According to r²SCAN, an O atom (bonded to 1 In, 1 Ga and 1 Zn at 1.83 to 2.14 Å) in melt-quenched amorphous InGaZnO<sub>4</sub> (quench rate 3 K/ps) (quenched, defect-free, sample ID 1) (remark: such values missed their lab check; a learned potential made the glass) has a quadrupole coupling C_Q of ¹⁷O of 5.55 MHz and a field-gradient asymmetry η of 0.46.
At the ωB97M-V//r2SCAN+rVV10 with a CCSD(T) cluster correction level, the etch step (*CH2)(*O)2SiF + HF(g) + H2O(g) → (*O)2SiF2 + *CH3 + H2O(g) (HF breaking the Si-C back bond, with H2O as the proton's relay; CH2 in place of one of the site's O neighbours) on α-cristobalite SiO<sub>2</sub>(101) with a single-silanol density of 4.9 × 10^14 cm⁻² (simulation cell with a 1.63 nm² cross-section parallel to the surface) (remark: r2SCAN+rVV10 missed its lab check on barriers) shows an activation barrier (from the adsorbed state) of 2.46 eV, a transition-state energy (relative to the separated reactants) of 1.32 eV and a reverse barrier (from the adsorbed products) of 2.36 eV.